Q: What does DD-r2SCANH give for rhombohedral CO2 (R-3c) (at 1 gigapascals)?
A: The computed minimum direct band gap is 12.03 eV and the 50th-percentile optical transition energy is 15.44 eV.

Q: What does LDA give for monoclinic C8H4Br2O2 (C2/c)?
A: The formation energy per atom is -0.2 eV atom⁻¹.

Q: What does TM give for tetragonal AuGaTe2 (I-42d)?
A: The formation energy per atom is -0.1 eV atom⁻¹.

Q: What does PBEsol give for tetragonal Ca2Au5Al2 (P4/mmm) (biaxially strained by +1% in the (100) plane, cell otherwise fixed) (remark: doubtful)?
A: The electronic DOS in a window of about ±0.2 eV centered on the Fermi energy is 0.424 states/eV per atom.

Task: estimate the optB86b-vdW result for ZrS3 (Cmcm) (at 3 GPa).
Answer: V/N 20 Å³ per atom

Q: What does LDA give for austenite (Fe) (uniaxial strain ∥ [110]: -1.5%)?
A: The electronic DOS in a window of about ±0.2 eV centered on the Fermi energy is 1.215 states/eV per atom, the mean magnitude of the group velocity on the Fermi surface is 3.351 10⁵ m/s, the spin polarization around the Fermi energy is -11.69 % and the maximum site-projected spin moment is 2.325 μB.
In experiments on unstrained Fe (γ (fcc), Fm-3m), the ordered moment is 0.7 μB (for Fe, approximate, metastable γ-Fe at low temperature).

Q: What does MACE-MPA-0 (machine-learned potential) give for cubic UNi4Al (F-43m) ((001)-plane biaxial strain: +3%)?
A: The E_strain is 12.09 meV per atom and the mean in-plane stress (negative in compression) is 4.461 GPa.

Q: What does r2SCAN give for La4PS7 (P-4m2)?
A: The formation energy per atom is -2.0 eV atom⁻¹.

Task: estimate the PBEsol result for CrNi5Cu2 (I4/mmm).
Answer: electronic DOS in a window of about ±0.2 eV centered on the Fermi energy 1.136 states/eV per atom, spin polarization around the Fermi energy 27.52 %, isotropic shear modulus μ (Hill approximation) 96.51 GPa, VRH Young's modulus 252.1 GPa, elastic stiffness constant C11 301.0 GPa and elastic stiffness constant C12 170.5 GPa

Q: What does r2SCAN+SOC give for orthorhombic CdAl2O4 (Imma) ((001)-plane biaxial strain: +4.5%)?
A: The m_e* is 0.30 m_e.

Q: What does r2SCAN+D3(BJ) give for rhombohedral Hf3TiS8 (R-3m)?
A: The hole effective mass (harmonic mean over directions) is 0.727 m_e, the isotropic shear modulus μ (Hill approximation) is 21.48 GPa, the VRH Young's modulus is 54.55 GPa, the elastic stiffness constant C11 is 151.7 GPa and the elastic stiffness constant C12 is 29.50 GPa.

Task: estimate the PBEsol result for MgAt2 (I-42d).
Answer: elastic stiffness constant C13 7.87 GPa, elastic stiffness constant C33 12.18 GPa, elastic stiffness constant C44 7.54 GPa, Poisson's ratio from the Hill-averaged bulk and shear moduli 0.281, polycrystalline longitudinal elastic wave velocity v_l 1.535 km/s and speed of sound (shear waves, polycrystal) 0.847 km/s

Task: estimate the HSE06 result for tetragonal NbNiNO (P4/nmm).
Answer: electronic DOS in a window of about ±0.2 eV centered on the Fermi energy 0.092 states/eV per atom

Task: estimate the PET-OMat-S (machine-learned potential) result for hexagonal MnCN2 (P63/mmc) (remark: not the ground state).
Answer: elastic stiffness constant C44 32.65 GPa and Poisson's ratio from the Hill-averaged bulk and shear moduli 0.329

Q: What does MS-B86bl give for orthorhombic Ta4W3Ru (Pmmm)?
A: The electronic DOS in a window of about ±0.4 eV centered on the Fermi energy is 0.495 states/eV per atom.

Q: What does PBEsol give for tetragonal Na2CuCl3 (I4/mmm)?
A: The computed energy band gap is 1.2 eV.

Task: estimate the PBEsol result for cubic Ba2GaTaO6 (Fm-3m).
Answer: isotropic shear modulus μ (Hill approximation) 90.87 GPa, VRH Young's modulus 231.2 GPa, Poisson's ratio from the Hill-averaged bulk and shear moduli 0.272, polycrystalline longitudinal elastic wave velocity v_l 6.041 km/s and speed of sound (shear waves, polycrystal) 3.379 km/s

Q: What does rSCAN give for Au6InSn (Cmmm) (+1.5% shear strain between [100] and [010])?
A: The computed energy band gap is 0.0 eV.

Q: What does HSE06 give for tetragonal LaTaN2O (P4mm)?
A: The m_e* is 0.22 m_e.

Q: What does PET-OMat-S (machine-learned potential) give for monoclinic Sr2Mg2ZnIn3Si4 (Cm)?
A: The V/N is 23 Å³ per atom.

Task: estimate the PET-OMat-S (machine-learned potential) result for tetragonal YPt2B2C (I4/mmm).
Answer: V/N 13 Å³ per atom

Task: estimate the HSE12 result for orthorhombic Cs3RbIr2Cl2Br10 (Pmm2) (at 8 gigapascals) (remark: doubtful: the run may have ended in a false, metastable or unconverged electronic or spin state).
Answer: maximum site-projected spin moment 0.005 μB

Q: What does PBEsol give for tetragonal Nb7Ti (I4/mmm)?
A: The V/N is 17 Å³ per atom.

Q: What does PBEsol give for tetragonal CrIr2Ni9 (P4/mmm) (constrained to the CrFe2Ni9 lattice)?
A: The magnetization M is 0.2 μB per atom.

Q: What does HSE06+D3 give for C16H48Ge4Al2P2 (P-1) (remark: doubtful)?
A: The hole effective mass (harmonic mean over directions) is 3.636 m_e.

Task: estimate the TASK result for rhombohedral Pb4SnSe2Te3 (R3m).
Answer: hole effective mass (harmonic mean over directions) 0.211 m_e

Q: What does PBEsol+DMFT give for tetragonal Mn3Pt (P-4m2) (uniaxial [100] strain of +1.6%, laterally clamped)?
A: The largest screened d-shell local moment in the paramagnetic phase is 3.097 μB and the instantaneous d-shell moment (maximum over sites) is 3.381 μB.

Q: What does r2SCAN give for monoclinic ZrTaCoNi3 (Cc)?
A: The D_calc is 10.69 g/cm^3, the mean nearest-neighbour (NN) spacing is 2.490 Å, the unit-cell edge length a is 8.370 Å, the unit-cell parameter b is 4.816 Å, the c lattice constant is 8.288 Å and the lattice parameter β (conventional cell) is 109.3 deg.

Q: What does r2SCAN+rVV10 give for monoclinic MnSbS2Br (C2/m)?
A: The maximum site-projected spin moment is 4.481 μB.

Task: estimate the SevenNet-0 (machine-learned potential) result for NbNi2Cu3Al2 (P3m1).
Answer: formation energy per atom -0.2 eV atom⁻¹

Q: What does r2SCAN give for monoclinic Cd4HgO5 (C2/m) ((001)-plane biaxial strain: +1.2%)?
A: The E_strain is 1.915 meV per atom and the mean in-plane stress (negative in compression) is 2.025 GPa.

Task: estimate the BEEF-vdW result for tetragonal Ti2Cu4Ni2B (I4/mmm).
Answer: electronic DOS in a window of about ±0.2 eV centered on the Fermi energy 1.221 states/eV per atom